Calculated properties

With transition-state theory on r2SCAN+rVV10, we obtain for the reaction Si-Si + HF → Si-F + H-Si of one molecule with one Si-Si bond in a-SiC:H (42 at.% H, Si40C44H60) (at one 2.49 Å bond picked for a low product, with the attacked Si bonded to 1 H, 2 C and 1 Si, and the leaving Si to 3 C and 1 Si at angles of 98°, 107° and 135° to the bond) (remark: not checked against measurements; the glass is a bond-switching model; no tunnelling or back reaction) a log10 of the prefactor in s⁻¹ (including the zero-point term, 25 °C) of 13.5, a log10 of the rate constant in s⁻¹ (once the molecule is beside the bond, 400 °C) of -2.0, a log10 of the rate per bond in s⁻¹ (in equilibrium with the gas at 1 bar, 400 °C) of -6.2, a log10 of the prefactor in s⁻¹ (including the zero-point term, 400 °C) of 12.6, a log10 of the rate constant in s⁻¹ (once the molecule is beside the bond, 900 °C) of 3.9 and a log10 of the rate per bond in s⁻¹ (in equilibrium with the gas at 1 bar, 900 °C) of -1.1.

Calculations on the appearance of Cl⁺ from gaseous GeCl2(PH3) under electron impact (co-products: GeCl(PH3) + 2 e⁻) with PBE0-D3(BJ)//ωB97X-D3(BJ) (remark: not checked against measurements) yield a thermochemical threshold energy at 0 K of 16.85 eV.

With PBEsol ΔSCF on HSE06 geometries, we obtain for a Si atom (bonded to 2 O at 1.63 to 1.64 Å, 1 Si at 2.36 Å and 1 Ge at 2.45 Å; 4.6 Å from the defect's centre; 0.2 Å into the Si0.75Ge0.25 from the Si0.75Ge0.25/SiO2 interface at the channel's upper face) at interstitial H (charge +1; 0.9 Å into the Si0.75Ge0.25 from the Si0.75Ge0.25/SiO2 interface at the channel's upper face) in a stack of HfO2/SiO2/Si0.75Ge0.25(001) (channel strained to Si) (remark: atoms' shifts narrowly missed their lab check; one small model of the interface; the alloy is an ordered stand-in; the frozen core made Si's shifts 12% too large in test molecules) a core-level Si 2p binding-energy shift (relative to the same atom without the defect) of 0.19 eV, an initial-state part of the Si 2p shift (relative to the same atom without the defect) of 0.23 eV and a final-state (screening) part of the Si 2p shift (relative to the same atom without the defect) of -0.04 eV.

With r²SCAN, we obtain for an O atom (bonded to 3 In and 1 Zn; 3.95 Å from the defect) at an O vacancy holding one H (charge +1; as H on metal; the missing O was bonded to 2 In, 1 Ga and 1 Zn; nearest metals In at 2.0 Å, In at 2.2 Å, Ga at 2.3 Å, Zn at 2.9 Å and Ga at 3.3 Å) in a-InGaZnO (In:Ga:Zn = 3:1:2) (remark: such values missed their lab check; a learned potential made the glass) a quadrupole coupling C_Q of ¹⁷O of 1.36 MHz and a field-gradient asymmetry η of 0.73.

With transition-state theory with Eckart tunneling on PBE0-D3(BJ)//ωB97X-D3(BJ), we obtain for the metathesis reaction SiCl(CH3)3 + AlCl3 → SiCl2(CH3)2 + Al(CH3)Cl2 in the gas phase (remark: not checked against measurements) a log10 of the rate constant in cm³ molecule⁻¹ s⁻¹ (100 °C, high-pressure limit) of -32.2, a log10 of the rate constant in cm³ molecule⁻¹ s⁻¹ (200 °C, high-pressure limit) of -28.6, a log10 of the rate constant in cm³ molecule⁻¹ s⁻¹ (300 °C, high-pressure limit) of -26.2 and a log10 of the rate constant in cm³ molecule⁻¹ s⁻¹ (400 °C, high-pressure limit) of -24.6.

With ωB97M-V/SMD//B3LYP-D4 with no outer waters, we obtain for the aqueous conversion of [Cu(OH)2(H2O)3] (square pyramidal, doublet) to [Cu(OH)2(H2O)2] (square planar, doublet) (reaction balanced with liquid water) (remark: not checked against measurements) a standard Gibbs energy change at 25 °C of -0.5 kJ/mol.

With r²SCAN, we obtain for near-interface regular oxygen atom, a-HfO2 on a-InGaZn4O7 (5.4 Å into the amorphous HfO2 from interface 1, total charge +1, reaction: O-H → H on another O, sought towards the channel's middle) (remark: one path at one site in one model; not checked against measurements) a reverse barrier of 0.72 eV.

Calculations on one Zn atom on free-standing monolayer 1H-NbS2 with one S vacancy in the upper face with r2SCAN+rVV10 on rev-vdW-DF2 geometries (remark: not checked against measurements; from below, a trap on the path costs more to leave; noisy, as this method makes the sheet falsely magnetic) yield a barrier to pass through the sheet from where it lands (from above) of 2.69 eV and a barrier to pass through the sheet from where it lands (from below) of 2.16 eV.

With rev-vdW-DF2//r2SCAN+rVV10, we obtain for CH4 adsorbed on Ge(100)-(2×1), with one Cl on each dimer atom (coverage 0.78 per nm², intact) (remark: not checked against measurements) an adsorption energy (negative if bound) of -0.09 eV.

With PBEsol + Boltzmann transport with a constant mean free path, we obtain for B2 LuPd (crystal structure from r2SCAN) (remark: not checked against measurements) a transverse orbital magnetoresistance Δρ/ρ (averaged over three axes, with field times mean free path at 100 T nm) of 0.53 %, a transverse orbital magnetoresistance Δρ/ρ (averaged over three axes, with field times mean free path at 1000 T nm) of 14 %, a longitudinal orbital magnetoresistance Δρ/ρ (averaged over three axes, with field times mean free path at 100 T nm) of 0.44 % and a longitudinal orbital magnetoresistance Δρ/ρ (averaged over three axes, with field times mean free path at 1000 T nm) of 9.5 %.

Calculations on the oxidative attack of H2O2 on the Ga–N bond of the Ga(OH)2(H2O)–NH2 cluster model of GaN in water (stepwise oxidation mechanism, 3 additional explicit waters, etchant concentration 1 mol/L) with B3LYP-D4/C-PCM (remark: this method missed its lab check; the metal has fewer neighbors than in many solids, so may react far more easily than its film; the metal may hold too few waters; ωB97M-V's barriers on metals are below measured ones) yield a Gibbs energy rise at 25 °C (between the two points that set ωB97M-V's barrier) of 134.5 kJ/mol.

With r2SCAN-D4//ωB97X-D3(BJ), we obtain for the gas-phase dissociative ionization e⁻ + GaF3(NHMe2) → GaF2(NHMe2) + F⁺ + 2 e⁻ (remark: not checked against measurements) a thermochemical threshold energy at 0 K of 23.12 eV.

With GGA-PBEsol, we obtain for a single W adatom on 1 ML pseudomorphic W/Ru(0001) (remark: the same calculation in r2SCAN+rVV10 missed its lab check on metal adatoms; the added element's arrangement is assumed) an adsorption energy from the free atom (negative if bound) of -7.682 eV.

Calculations on S-decorated O vacancy near the interface of amorphous SiO2 on amorphous InGaZnO4 (interface model 2) (in the amorphous InGaZnO4, 2.3 Å away from interface 1) with HSE (remark: one site in one model; the defect moves or rebonds away from this site; an unsure charge correction; a lower structure may be missing; includes a wider rearrangement of the stack; not checked against measurements) yield a binding energy (positive if bound) relative to a free S atom (charge +2 before and after) of 0.87 eV, a binding energy (positive if bound) relative to a free S atom (Fermi level at the VBM of amorphous InGaZnO4) of 0.87 eV and a binding energy (positive if bound) relative to a free S atom (Fermi level at mid-gap of amorphous InGaZnO4) of 0.87 eV.

Calculations on *CH3NC(CH2)N → *CH2NC(CH2)N + *H on NiSi2(111) (Si-terminated) with harmonic transition-state theory on optB88-vdW//rev-vdW-DF2 (remark: the same calculation in rev-vdW-DF2 missed its lab check on barriers) yield a log10 of the forward rate constant in s⁻¹ (200 °C) of 1.7, a log10 of the forward rate constant in s⁻¹ (300 °C) of 3.7, a log10 of the forward rate constant in s⁻¹ (400 °C) of 5.1 and a log10 of the backward rate constant in s⁻¹ (300 °C, per site at unit coverages) of 7.8.

With RPBE, we obtain for the W(110)/Al(111) bcc/fcc interface (written bottom/top, 14:15 surface unit cells matched, mismatch strain up to 1.6%, each crystal twisted by 11° from the previous one (close-packed rows)) (remark: the same calculation in r2SCAN missed its lab check; an idealized interface) a work of adhesion (between the lower W and the upper Al) of 3.48 J/m².

Calculations on the gas-phase dissociation NbF4(NCO) → NbF3(NCO) + F with ωB97M-V//ωB97X-D3(BJ) (remark: not checked against measurements) yield a bond dissociation energy at 0 K of 5.12 eV.

Calculations on SiI2(CH3)2(ads) → SiI(CH3)2(ads) + I(ads) on the Cu(111) surface with rev-vdW-DF2 yield a Si-I distance in the transition state (breaking bond) of 2.65 Å, a magnitude of the transition state's imaginary frequency (rigid slab) of 98 cm-1, a net Bader charge on the adsorbate in the transition state of -0.02 e and a zero-point correction to the forward barrier of -0.03 eV.

Calculations on an O vacancy with added F near the interface of Al2O3 on As-terminated In0.5Ga0.5As(001) (1.0 Å into the amorphous Al2O3 from interface 1, the upper As-terminated (001) face of In0.5Ga0.5As against Al2O3) with r²SCAN (remark: one site in one model; includes a wider rearrangement of the stack; not checked against measurements) yield a binding energy (positive if bound) relative to interstitial F 4.9 Å into the amorphous Al2O3 (Fermi level at the VBM of In0.5Ga0.5As) of 0.51 eV, a binding energy (positive if bound) relative to interstitial F 4.9 Å into the amorphous Al2O3 (Fermi level at mid-gap of In0.5Ga0.5As) of 0.32 eV and a binding energy (positive if bound) relative to interstitial F 4.9 Å into the amorphous Al2O3 (Fermi level at the CBM of In0.5Ga0.5As) of 0.13 eV.

With PBEsol ΔSCF on r2SCAN+rVV10 geometries, we obtain for a Hf atom (in C3H9HfO3; bonded to 3 O, and to Si of the surface) of the adsorbed product of the step Si-H* + Hf(OMe)4 → Si-Hf(OMe)3* + MeOH on Si(100)-(2×1) with two H atoms per dimer, one at each end (surface coverage 0.85 nm⁻²) (remark: not checked against measurements; the product may have lower forms; less sure, as electrons probably drifted into a level that the hole pulls down; less sure for a transition metal in a compound) a core-level Hf 4f7/2 binding-energy shift (relative to Hf bonded to 4 O in gaseous Hf(OMe)4) of -0.65 eV.

Calculations on the gas-phase reaction HfCpCl3 + cyclo[OSiH2OSiH2] → Hf(OSiH2OSiH2(cyclo[CHCHCHCHCH]))Cl3 (second reactant: a molecular model of a siloxane ring of two Si; surface modeled: silica) with transition-state theory with Eckart tunneling on ωB97M-V//ωB97X-D3(BJ) (remark: not checked against measurements) yield a log10 of the rate constant in cm³ molecule⁻¹ s⁻¹ (100 °C, high-pressure limit) of -25.3, a log10 of the rate constant in cm³ molecule⁻¹ s⁻¹ (200 °C, high-pressure limit) of -23.3, a log10 of the rate constant in cm³ molecule⁻¹ s⁻¹ (300 °C, high-pressure limit) of -21.9 and a log10 of the rate constant in cm³ molecule⁻¹ s⁻¹ (400 °C, high-pressure limit) of -20.8.

Calculations on a single Cr adatom on free-standing pristine monolayer h-BN under 6% biaxial tensile strain with r2SCAN+rVV10 (remark: this method missed its lab check) yield a binding energy (at its deepest site, against the free atom, positive if bound) of 0.34 eV, an energy relative to the free atom (at the transition state for passing through) of 3.70 eV, an energy relative to bulk Cr (at its deepest site) of 3.41 eV and an energy relative to bulk Cr (at the transition state for passing through) of 7.45 eV.

With PBE0-D3(BJ)//ωB97X-D3(BJ), we obtain for gaseous BHFCl (name: chlorofluoroborane) (remark: not checked against measurements; the ion is at best metastable) an adiabatic electron affinity of -0.16 eV and an anion vertical detachment energy of 1.00 eV.

With r2SCAN+rVV10, we obtain for the reaction O-H* + SiMe3(NMe2) → O-SiMe3* + HNMe2 (first ligand exchange) on amorphous SiO2 with 4.1 OH per nm² (1.45 nm² cell) (remark: one patch of a glass that a learned potential made; the saddle covers only a later part of the step) a H-N distance at the transition state (a bond that the reaction forms) of 1.02 Å, a Si-O distance at the transition state (a bond that the reaction forms) of 1.93 Å, a O-H distance at the transition state (a bond that the reaction breaks) of 2.16 Å, a Si-N distance at the transition state (a bond that the reaction breaks) of 2.10 Å and a lower bound on the transition state's imaginary frequency of 81 cm-1.